DFT results

At the r2SCAN+rVV10 level, Pcca BiGaO3(100) on Ibam Ba2ZnSb2(010) shows a work of interfacial separation of 1.22 J/m², a minimum atom–atom distance between film and substrate of 2.51 Å and an interfacial dipole shift of 0.751 eV.
At the r2SCAN+rVV10 with HSE06 band edges level, a Si₃N₄(101̄0) (P31c)/AgCl(100) (Fm3̄m) junction, lattice match 2 shows a valence band offset ΔE_v (positive if lower in AgCl) of -0.565 eV and a conduction band offset ΔE_c (positive if lower in AgCl) of 3.22 eV.
According to r2SCAN+rVV10, NbN(101̄1) (P6̄m2)/Ta₂GaC(0001) (P6₃/mmc) has a work of interfacial separation of 4.55 J/m², a minimum atom–atom distance between film and substrate of 2.38 Å and a CPD of -1.22 eV.
According to r2SCAN+rVV10, Ag₂SiO₃(001) (P2₁2₁2₁)/FeSe₂(010) (Pnnm) has a work of interfacial separation of 1.35 J/m², a minimum atom–atom distance between film and substrate of 1.97 Å and an interfacial dipole shift of 0.00948 eV.
According to r2SCAN+rVV10 with HSE06 band edges, a BiCuS₂(001) (Pnma)/BaTiO₃(100) (Amm2) junction has a valence band offset ΔE_v (positive if lower in BaTiO₃) of 1.46 eV and a conduction band offset ΔE_c (positive if lower in BaTiO₃) of -0.850 eV.
According to r2SCAN+rVV10, a Cd(101̄0) contact to ML MoSe₂ has a vacuum-level shift ΔE_vac upon sheet adsorption of 0.205 eV.
According to r2SCAN+rVV10, Sb(0001) (R3̄m)/CoGa(110) (Pm3̄m) has a work of interfacial separation of 1.32 J/m², a minimum atom–atom distance between film and substrate of 2.44 Å and a CPD of -0.784 eV.
At the r2SCAN+rVV10 level, CaZn₂As₂(0001) (P3̄m1)/Sb₂Te₃(0001) (R3̄m) shows a work of interfacial separation of 0.487 J/m², a minimum atom–atom distance between film and substrate of 2.83 Å and an interfacial dipole shift of 0.419 eV.
At the r2SCAN+rVV10 with HSE06 band edges level, the Sn(110) (I4₁/amd)/Rb₂P₃(111) (Fmmm) interface (remark: this method failed a lab check: a barrier's change between two metals on one substrate) shows a Schottky barrier height for electrons of 1.10 eV and a Schottky barrier height for holes of 0.258 eV.
At the r2SCAN+rVV10 level, TiB₂(101̄2) (P6/mmm)/Cu₂ZnGeTe₄(001) (I4̄) (remark: this method failed a lab check: work of separation) shows a work of interfacial separation of 2.63 J/m².
According to r2SCAN+rVV10 with HSE06 band edges, a Ca₃PN(110) (Pm3̄m)/BaTiO₃(110) (P4mm) junction has a valence band offset ΔE_v (positive if lower in BaTiO₃) of 3.23 eV and a conduction band offset ΔE_c (positive if lower in BaTiO₃) of 1.56 eV.
At the r2SCAN+rVV10 level, P6/mmm YGa2(11-20) on P63/mmc Mg3BN3(10-10) shows a minimum atom–atom distance between film and substrate of 1.97 Å and an interfacial dipole shift of 1.54 eV.